ordered GaAs0.625Sb0.375 [No. 160] / PBEsol / ΔE_f: -0.2 eV atom⁻¹
As3HfY2 [No. 164], cell parameters taken from Y2HfP3 / PBEsol / resistivity ρ at 300 K: 19 μΩ·cm
RbKLi2Se2 [P4mm] / PET-MAD-S 1.6 (machine-learned potential) / volume per atom: 26 Å3/atom
C2LiLuO6 [No. 148] / r2SCAN / volume per atom: 10 Å3/atom